Computed values

Calculations on SnSi2Ge3 in I-4m2 with PET-OMat-S (machine-learned potential) yield an elastic constant C44 of 48.48 GPa, a Poisson's ratio (Hill average) of 0.232, a Vickers hardness (empirical estimate) of 5.887 GPa, a longitudinal speed of sound in a polycrystal of 5.006 km/s, a transverse speed of sound in a polycrystal of 2.957 km/s and an elastic Debye temperature of 336.4 K.
Calculations on In₅P₂As₂Sb in I-4m2, No. 119 with GGA-PBEsol yield an elastic constant C44 of 34.22 GPa, a Poisson's ratio (Hill average) of 0.297, a Vickers hardness (empirical estimate) of 3.975 GPa, a longitudinal speed of sound in a polycrystal of 4.135 km/s, a transverse speed of sound in a polycrystal of 2.220 km/s and an elastic Debye temperature of 242.4 K.
With PET-OMAD-S (machine-learned potential), we obtain for Ta₂WSi₂ in P4/mbm, No. 127 an elastic constant C44 of 136.7 GPa, a Poisson's ratio (Hill average) of 0.280, a longitudinal speed of sound in a polycrystal of 5.302 km/s, a transverse speed of sound in a polycrystal of 2.931 km/s and an elastic Debye temperature of 394.3 K.
Calculations on IrPtSi in F-43m with vdW-DF3-opt2 yield an elastic constant C44 of 60.02 GPa, a Poisson's ratio (Hill average) of 0.337, a longitudinal speed of sound in a polycrystal of 4.887 km/s, a transverse speed of sound in a polycrystal of 2.424 km/s and an elastic Debye temperature of 328.0 K.
Calculations on Al₂B₂P₃As in P3m1, No. 156 with PET-OMat-S (machine-learned potential) yield an elastic constant C44 of 49.24 GPa, a Poisson's ratio (Hill average) of 0.259, a Vickers hardness (empirical estimate) of 8.360 GPa, a longitudinal speed of sound in a polycrystal of 7.465 km/s, a transverse speed of sound in a polycrystal of 4.259 km/s and an elastic Debye temperature of 552.9 K.
With MACE-MPA-0 (machine-learned potential), we obtain for BaCdO₂ in P3₁21, No. 152 an elastic constant C44 of 13.72 GPa, a Poisson's ratio (Hill average) of 0.398, a longitudinal speed of sound in a polycrystal of 3.900 km/s, a transverse speed of sound in a polycrystal of 1.605 km/s and an elastic Debye temperature of 197.4 K.
Calculations on KGaGe in P6₃/mmc, No. 194 with PET-MAD-S 1.6+D3(BJ) (machine-learned potential) yield an elastic constant C44 of 15.93 GPa, a Poisson's ratio (Hill average) of 0.187, a longitudinal speed of sound in a polycrystal of 4.306 km/s, a transverse speed of sound in a polycrystal of 2.672 km/s and an elastic Debye temperature of 292.2 K.
Calculations on CdZn3Se2Te2 in P3m1 with PET-MAD-S 1.6 (machine-learned potential) yield an elastic constant C44 of 17.30 GPa, a Poisson's ratio (Hill average) of 0.308, a longitudinal speed of sound in a polycrystal of 3.720 km/s, a transverse speed of sound in a polycrystal of 1.958 km/s and an elastic Debye temperature of 217.0 K.
With PET-OMAD-S+D3(BJ) (machine-learned potential), we obtain for RbScPH in P63mc an elastic constant C44 of 18.67 GPa, a Poisson's ratio (Hill average) of 0.330, a longitudinal speed of sound in a polycrystal of 4.275 km/s, a transverse speed of sound in a polycrystal of 2.152 km/s and an elastic Debye temperature of 249.0 K.
With PET-OMat-S (machine-learned potential), we obtain for NbAu₂Zn₃ in P4/mmm, No. 123 an elastic constant C44 of 56.55 GPa, a Poisson's ratio (Hill average) of 0.360, a longitudinal speed of sound in a polycrystal of 3.842 km/s, a transverse speed of sound in a polycrystal of 1.798 km/s and an elastic Debye temperature of 238.1 K.
Calculations on Co3PtMn4 in Im-3m with GGA-PBEsol yield an elastic constant C44 of 134.8 GPa, a largest spin moment on one atom of 3.059 μB, a Poisson's ratio (Hill average) of 0.291, a longitudinal speed of sound in a polycrystal of 5.853 km/s, a transverse speed of sound in a polycrystal of 3.177 km/s and an elastic Debye temperature of 460.0 K.
With PET-OMat-S (machine-learned potential), we obtain for PbGe₃Si₂N₈ in R3m, No. 160 an elastic constant C44 of 111.4 GPa, a Poisson's ratio (Hill average) of 0.236, a longitudinal speed of sound in a polycrystal of 7.685 km/s, a transverse speed of sound in a polycrystal of 4.514 km/s and an elastic Debye temperature of 680.4 K.
Calculations on Nb₂PtAu in P4/mmm, No. 123 with PET-OMat-S (machine-learned potential) yield an elastic constant C44 of 119.6 GPa, a Poisson's ratio (Hill average) of 0.314, a longitudinal speed of sound in a polycrystal of 4.659 km/s, a transverse speed of sound in a polycrystal of 2.426 km/s and an elastic Debye temperature of 314.1 K.
With PET-OMat-S (machine-learned potential), we obtain for CsRb₃S₂ in P-4m2, No. 115 an elastic constant C44 of 5.10 GPa, a Poisson's ratio (Hill average) of 0.300, a longitudinal speed of sound in a polycrystal of 2.823 km/s, a transverse speed of sound in a polycrystal of 1.509 km/s and an elastic Debye temperature of 144.6 K.
With PET-OMAD-S (machine-learned potential), we obtain for InRu₂Al₃ in P4/mmm, No. 123 (remark: doubtful: it relaxed to a cell whose proportions differ from the given one's by over 8%) an elastic constant C44 of 12.48 GPa, a Poisson's ratio (Hill average) of 0.343, a longitudinal speed of sound in a polycrystal of 4.556 km/s, a transverse speed of sound in a polycrystal of 2.225 km/s and an elastic Debye temperature of 298.8 K.
With GGA-PBEsol, we obtain for ZrPdGe₂ in P4/nmm, No. 129 an elastic constant C44 of 86.05 GPa, a Poisson's ratio (Hill average) of 0.269, a longitudinal speed of sound in a polycrystal of 5.197 km/s, a transverse speed of sound in a polycrystal of 2.922 km/s and an elastic Debye temperature of 377.4 K.